1. Zr2SnSiO8 in Imm2, no. 44: DFT (PBEsol) formation energy -2.7 eV/atom
2. RuTiTaO6 in P4_2nm, no. 102: SOGGA formation energy -2.3 eV/atom